Computed values

BeOsPb [I4mm] by TM => formation energy 0.4 eV atom⁻¹